We ran harmonic transition-state theory on optB88-vdW//rev-vdW-DF2 on the reaction Rh(Me-amd)(CO)2* → Rh(CH3NC(CH3)NCH2)(CO)2* + H* on Rh(111) precovered with 1.9 Me-amd per nm² (1.57 nm² cell, Me-amd: N,N'-dimethylacetamidinate) (remark: the same calculation in rev-vdW-DF2 missed its lab check on clean surfaces' barriers; may be too fast, as any rise to the separated fragments isn't counted) and found that its log10 kf(200 °C) in s⁻¹ is 4.0, its log10 kf(300 °C) in s⁻¹ is 5.2, its log10 kf(400 °C) in s⁻¹ is 6.1 and its log10 of the reactive uptake coefficient at 300 °C, excluding site blocking by the layer is 0.0.
When the reaction MoF6* → MoF5* + F* on Mo(321) precovered with 5.4 CH3 per nm² (1.11 nm² cell) is calculated with harmonic transition-state theory on rev-vdW-DF2 (remark: this method missed its lab check on clean surfaces' barriers; it may split as it lands; may be too fast, as any rise to the separated fragments isn't counted; further bonds break past the saddle), the log10 kf(200 °C) in s⁻¹ is 12.5, the log10 kf(300 °C) in s⁻¹ is 12.5 and the log10 kf(400 °C) in s⁻¹ is 12.5.
We ran harmonic transition-state theory on rev-vdW-DF2 on the reaction Mo(N(CH3)2)3(NH)* → Mo(N(CH3)2)2(NH)* + N(CH3)2* on Mo/N-terminated β-Mo2N(001) (remark: this method missed its lab check on barriers) and found that its log10 kf(200 °C) in s⁻¹ is 4.8, its log10 kf(300 °C) in s⁻¹ is 6.4, its log10 kf(400 °C) in s⁻¹ is 7.6 and its log10 of the reverse rate constant in s⁻¹ at 300 °C, per site at unit coverages is 7.7.
We ran harmonic transition-state theory on RPBE//rev-vdW-DF2 on the reaction NiCp(NO)* → Ni(Cp)* + NO* on Si-terminated NiSi2(111) precovered with 7.8 H per nm² (slab area 1.15 × 10⁻¹⁴ cm² per cell) (remark: the layer rearranges into a higher form than its reference, and a lower one may exist; may be too fast, as any rise to the separated fragments isn't counted; the reactant is unbound in this method, so this means little) and found that its log10 kf(200 °C) in s⁻¹ is 6.6, its log10 kf(300 °C) in s⁻¹ is 7.6 and its log10 kf(400 °C) in s⁻¹ is 8.4.
We ran harmonic transition-state theory on RPBE//rev-vdW-DF2 on the decomposition of adsorbed Ni(CH3NC(CH3)NCH2) to an adsorbed Ni atom and adsorbed CH3NC(CH3)NCH2 on the Al-terminated (100) surface of NiAl (remark: the saddle has no imaginary mode on a rigid slab; an earlier saddle may be higher) and found that its log10 kf(200 °C) in s⁻¹ is 3.0, its log10 kf(300 °C) in s⁻¹ is 4.7, its log10 kf(400 °C) in s⁻¹ is 5.9 and its log10 of the reverse rate constant in s⁻¹ at 300 °C, per site at unit coverages is 0.7.
When the reaction Co(iPr-amd)2* → Co(CH3CH(CH3)NC(CH2)NCH(CH3)CH3)(iPr-amd)* + H* on Si-terminated CoSi2(111) precovered with 0.7 iPr-amd per nm² (1.49 nm² cell, iPr-amd: N,N'-diisopropylacetamidinate) is calculated with harmonic transition-state theory on RPBE//rev-vdW-DF2 (remark: the barrier may be far too high, as the path may not begin at the reactant's lowest pose; may be too fast, as any rise to the separated fragments isn't counted; may be bound too weakly, as this method favours another spin; the reactant is unbound in this method, so this means little), the log10 kf(200 °C) in s⁻¹ is 13.0, the log10 kf(300 °C) in s⁻¹ is 13.1 and the log10 kf(400 °C) in s⁻¹ is 13.1.
When the reaction TiCpCl3* → TiCl3* + (Cp)* on Al-terminated γ-TiAl(110) precovered with 19.0 Ti per nm² (slab area 1.37 × 10⁻¹⁴ cm² per cell) is calculated with harmonic transition-state theory on RPBE//rev-vdW-DF2 (remark: the surface itself rearranges; the layer rearranges into a lower form than its reference; an adsorbed state may be short-lived; it may split as it lands; the barrier may be far too high, as the path may not begin at the reactant's lowest pose; the path may rise further; only an estimate, as no saddle converged; may be too fast, as any rise to the separated fragments isn't counted), the log10 kf(200 °C) in s⁻¹ is 3.6, the log10 kf(300 °C) in s⁻¹ is 5.2 and the log10 kf(400 °C) in s⁻¹ is 6.3.
When the reaction PtF6* → PtF5* + F* on Si-terminated PtSi(011) (axes b < a < c) precovered with 17.7 Pt per nm² (1.58 nm² cell) is calculated with harmonic transition-state theory on rev-vdW-DF2 (remark: this method missed its lab check on clean surfaces' barriers; may be too fast, as any rise to the separated fragments isn't counted), the log10 kf(200 °C) in s⁻¹ is 3.9, the log10 kf(300 °C) in s⁻¹ is 5.4, the log10 kf(400 °C) in s⁻¹ is 6.5 and the log10 of the reaction probability per gas-surface collision at 300 °C is 0.0.
When the reaction Sc(MeCp)3* → Sc(cyclo[C(CH2)CHCHCHCH])(MeCp)2* + H* on Al/Sc-terminated Al3Sc(111) precovered with 6.9 H per nm² (2.03 nm² cell) is calculated with harmonic transition-state theory on optB88-vdW//rev-vdW-DF2 (remark: the same calculation in rev-vdW-DF2 missed its lab check on clean surfaces' barriers; the surface itself rearranges; the barrier may be too high, as the path starts above the reactants' lowest state; the search may have missed a lower arrangement of the layer; may be too fast, as any rise to the separated fragments isn't counted), the log10 kf(200 °C) in s⁻¹ is -0.3, the log10 kf(300 °C) in s⁻¹ is 2.0 and the log10 kf(400 °C) in s⁻¹ is 3.6.
When the reaction of adsorbed Ta(NH)Br3 with adsorbed H to form adsorbed Ta(NH)Br2 and HBr on the N-terminated (10-11) surface of ε-TaN is calculated with harmonic transition-state theory on optB88-vdW//rev-vdW-DF2 (remark: the same calculation in rev-vdW-DF2 missed its lab check on barriers; the path's real top is probably higher; only an estimate, as no saddle converged), the log10 of the forward rate constant in s⁻¹ at 200 °C, per site at unit coverages is -5.1, the log10 of the forward rate constant in s⁻¹ at 300 °C, per site at unit coverages is -1.8, the log10 of the forward rate constant in s⁻¹ at 400 °C, per site at unit coverages is 0.6 and the log10 of the reverse rate constant in s⁻¹ at 300 °C, per site at unit coverages is 11.2.
When the Ni(CH2CHCH2)* + O* → Ni(CH2CHCH)* + OH* step on the (111) surface of Ni is calculated with harmonic transition-state theory on r2SCAN+rVV10//rev-vdW-DF2 (remark: the same calculation in rev-vdW-DF2 missed its lab check on barriers), the log10 of the forward rate constant in s⁻¹ at 200 °C, per site at unit coverages is 2.9, the log10 of the forward rate constant in s⁻¹ at 300 °C, per site at unit coverages is 4.5, the log10 of the forward rate constant in s⁻¹ at 400 °C, per site at unit coverages is 5.6 and the log10 of the reverse rate constant in s⁻¹ at 300 °C, per site at unit coverages is 3.4.
We ran harmonic transition-state theory on optB88-vdW//rev-vdW-DF2 on adsorbed Al(C2H5)2 splitting into adsorbed Al(C2H5) and C2H5 on θ-CuAl2(101) (Al/Cu-terminated) (remark: the same calculation in rev-vdW-DF2 missed its lab check on barriers) and found that its log10 kf(200 °C) in s⁻¹ is 7.0, its log10 kf(300 °C) in s⁻¹ is 7.9, its log10 kf(400 °C) in s⁻¹ is 8.5 and its log10 of the reverse rate constant in s⁻¹ at 300 °C, per site at unit coverages is 7.8.
When the reaction SiH3N(CH3)2* → SiH2N(CH3)2* + H* on Si-terminated Mo3Si(110) precovered with 3.7 PF3 per nm² (slab area 1.35 × 10⁻¹⁴ cm² per cell) is calculated with harmonic transition-state theory on optB88-vdW//rev-vdW-DF2 (remark: the same calculation in rev-vdW-DF2 missed its lab check on clean surfaces' barriers; the layer rearranges into a higher form than its reference, and a lower one may exist; may be too fast, as any rise to the separated fragments isn't counted), the log10 kf(200 °C) in s⁻¹ is 12.3, the log10 kf(300 °C) in s⁻¹ is 12.5, the log10 kf(400 °C) in s⁻¹ is 12.6 and the log10 of the reactive uptake coefficient at 300 °C, excluding site blocking by the layer is 0.0.
When the reaction Al(CH3CH(CH2)CH3)I* → AlI* + CH3CH(CH2)CH3* on Al/Cu-terminated η2-CuAl(001) (axes b < c < a) is calculated with harmonic transition-state theory on r2SCAN+rVV10//rev-vdW-DF2 (remark: the same calculation in rev-vdW-DF2 missed its lab check on barriers), the log10 kf(200 °C) in s⁻¹ is 5.8, the log10 kf(300 °C) in s⁻¹ is 6.9, the log10 kf(400 °C) in s⁻¹ is 7.7 and the log10 of the reverse rate constant in s⁻¹ at 300 °C, per site at unit coverages is 6.3.
When the elementary step WCl6* → WCl5* + Cl* on the Si termination of tetragonal WSi2(112) at 4.8 nm⁻² I precoverage (slab area 1.24 × 10⁻¹⁴ cm² per cell) is calculated with harmonic transition-state theory on RPBE//rev-vdW-DF2 (remark: the layer rearranges into a higher form than its reference, and a lower one may exist; the saddle has no imaginary mode on a rigid slab; may be too fast, as any rise to the separated fragments isn't counted; the reactant is unbound in this method, so this means little), the log10 kf(200 °C) in s⁻¹ is 5.6, the log10 kf(300 °C) in s⁻¹ is 6.8 and the log10 kf(400 °C) in s⁻¹ is 7.7.
We ran harmonic transition-state theory on RPBE//rev-vdW-DF2 on the reaction Ru(C6H6)(chd)* → Ru(chd)* + C6H6* on Al-terminated RuAl(100) precovered with 1.2 chd per nm² (1.61 nm² cell, chd: 1,3-cyclohexadiene) (remark: DFT didn't follow the whole path; may be too fast, as any rise to the separated fragments isn't counted; the reactant is unbound in this method, so this means little) and found that its log10 kf(200 °C) in s⁻¹ is -11.3, its log10 kf(300 °C) in s⁻¹ is -7.3 and its log10 kf(400 °C) in s⁻¹ is -4.5.